Ga₂TaNbN₄ (space group P6̄m2, no. 187), P-6m2 order with 20% unlike pairs by DFT-PBE -> energy per atom referenced to the P6̄m2-ordered phase with 40% unlike pairs 131.6 meV/atom